Calculated properties

Calculations on gaseous MnCp(CO)2(NH3) (name: amminedicarbonyl(cyclopentadienyl)manganese) with binary-encounter-Bethe (BEB) theory on Hartree-Fock orbitals with an ωB97M-V threshold (remark: not checked against measurements) yield a k$_{iz}$ (Maxwellian, T$_e$ = 2 eV) of 1.1e-15 m³/s, a k$_{iz}$ (Maxwellian, T$_e$ = 3 eV) of 5.9e-15 m³/s, a k$_{iz}$ (Maxwellian, T$_e$ = 5 eV) of 3e-14 m³/s and a k$_{iz}$ (Maxwellian, T$_e$ = 10 eV) of 1.5e-13 m³/s. With DFT-HSE06, we obtain for O on N's site next to interstitial O in beta-Si3N4 in P63/m (on the N site with 3 Si neighbours at a mean 1.73 Å, net spin 1 μB at charge 0 and 0 μB at charge -1) an offset ΔQ of the potential energy curve minima for charge states 0 and -1 of 3.11 amu^½ Å and a largest single-atom relaxation between charge states 0 and -1 of 0.38 angstrom. With DFT-HSE06, we obtain for a Ge_2Si≡Ge• centre near the interface of SiO$_2$ on relaxed Si$_{0.25}$Ge$_{0.75}$(001) (0.5 Å into the Si0.25Ge0.75 from interface 2, total charge +1, reaction: Ge-H → bare Ge + H in a nearby bond) (remark: one path at one site in one model; more than one step, with one saddle converged; a carrier stays in the bands, so the reacting atoms have another charge; this method missed its lab check) a forward reaction barrier of 2.13 eV and a backward barrier of 0.69 eV. Calculations on substitutional Ta on the Zn site (Ta$_{\mathrm{Zn}}$) in tetragonal MgSe$_2$Zn in P$\bar{4}$m2 (alloy with ordered site occupancies) with DD-RSH-CAM yield a shortest Ta–Se separation, defect charge +3 of 2.41 angstrom, a magnitude of the Ta displacement from its lattice site for defect charge +3 of 0.01 angstrom, a shortest Ta–Se separation, defect charge +2 of 2.45 angstrom, a magnitude of the Ta displacement from its lattice site for defect charge +2 of 0.01 angstrom, a shortest Ta–Se separation, defect charge +1 of 2.53 angstrom and a magnitude of the Ta displacement from its lattice site for defect charge +1 of 0.00 angstrom. With r²SCAN+rVV10//rev-vdW-DF2, we obtain for SiH$_3$OCH$_3$/ZrSi$_2$(021) (c < a < b setting, Si-terminated) (remark: the same calculation in rev-vdW-DF2 missed its lab check) an adsorbate binding energy (negative = attractive) of -1.05 eV and a formation energy relative to CH$_4$(g), H$_2$O(g), SiH$_4$(g) and H$_2$(g) of -0.49 eV. With HSE06 on r²SCAN geometries, we obtain for an O atom (neighbours In at 2.08 Å (which has 5 O), In at 2.12 Å (5 O), In at 2.12 Å (6 O); 2.32 Å from the defect) at an O vacancy (charge +2; the missing O was bonded to 3 In and 1 Ga; nearest metals In at 2.4 Å, In at 2.5 Å, In at 2.5 Å, Ga at 2.5 Å and Ga at 3.2 Å) in amorphous In-Ga-Zn-O (In:Ga:Zn = 1:4:1) (remark: such values missed their lab check; a learned potential made the glass; includes a lasting rearrangement of the glass) a C_Q (e²qQ/h) of ¹⁷O of 5.10 MHz and a η (EFG) of 0.62. Calculations on an O atom (bonded to 4 In; 2.69 Å from the defect) at an O vacancy (charge +2; the missing O was bonded to 3 In; nearest metals In at 2.2 Å, In at 2.3 Å, In at 2.4 Å, In at 3.1 Å and In at 3.2 Å) in amorphous In$_2$O$_3$ with LAK on r²SCAN geometries (remark: such values missed their lab check; a learned potential made the glass) yield a C_Q (e²qQ/h) of ¹⁷O of -2.15 MHz. Calculations on a lone Al adatom on 3% biaxially compressed Rh(111) with transition-state theory on RPBE with PBEsol's prefactor (remark: not checked against measurements; only a scale, as the barrier is under 3 kT) yield a surface-diffusion hop rate per path, lowest-barrier direction, 400 °C of 2.9e+11 s⁻¹. Calculations on the reaction Ru(Me-amd)2(CO)2* → Ru(CH3NC(CH3)NCH2)(Me-amd)(CO)2* + H* on Ru(0001) precovered with 12.6 Si per nm² (1.59 nm² cell, Me-amd: N,N'-dimethylacetamidinate) with r²SCAN+rVV10//rev-vdW-DF2 (remark: the same calculation in rev-vdW-DF2 missed its lab check on clean surfaces' barriers; the layer has a lower arrangement that the search missed; the surface itself rearranges; the search may have missed a lower arrangement of the layer) yield an E$_{TS}$ relative to the gas-phase reactant of -0.54 eV. With r²SCAN ΔSCF on r²SCAN+rVV10 geometries, we obtain for a Cl atom (in a molecule with no bond to the surface; bonded to Hf; one of 2 alike) of intact adsorbed HfCp2Cl2 on α-cristobalite SiO$_2$(101) slab with single (Q3) silanols at a coverage of 4.9 nm⁻² (coverage 0.61 × 10¹⁴ cm⁻²) (remark: not checked against measurements) a core-level Cl 2p3/2 binding-energy shift (relative to Cl bonded to Hf in gaseous HfCp2Cl2) of 0.08 eV, an initial-state part of the Cl 2p3/2 shift (relative to Cl bonded to Hf in gaseous HfCp2Cl2) of 0.60 eV and a final-state (screening) part of the Cl 2p3/2 shift (relative to Cl bonded to Hf in gaseous HfCp2Cl2) of -0.52 eV. With DFT-HSE06, we obtain for the O–Sn complex (O$_{\mathrm{As}}$–Sn$_{\mathrm{Ga}}$) in zincblende gallium(III) arsenide in F$\bar{4}$3m (charge +1, spin 1/2, about C3v symmetry, nucleus: O with 3 Ga at 2.02 to 2.03 Å, part of the defect, 2.97 Å from the atom with the most spin) (remark: this charge is never the stable one) a ¹⁷O principal hyperfine coupling constant (smallest in magnitude) of -71.2 MHz, an intermediate-magnitude principal value of the ¹⁷O hyperfine tensor of -71.2 MHz, a ¹⁷O HFC principal value A$_{ii}$ (greatest in magnitude) of -103 MHz and an A$_{iso}$^core(¹⁷O) of 8.12 MHz. With HSE06 on r²SCAN geometries, we obtain for arsenic-doped diamond (Fd-3m, 1.56% of C sites substituted, 2.8×10²¹ cm⁻³) (periodic dopants in the neutral charge state, lattice vectors of the r2SCAN-relaxed undoped host, spin-orbit effects omitted) (remark: not checked against measurements) an energy of the lowest split conduction-band-edge level in the doped crystal relative to the undoped edge of -0.416 eV, a lowest-sublevel spectral weight of the split conduction band minimum (CBM) of 47 %, a shift with doping of the next-to-lowest level of the split conduction band minimum (CBM) of -0.163 eV and a spectral weight carried by the second-lowest level arising from the conduction-band-edge splitting of 50 %.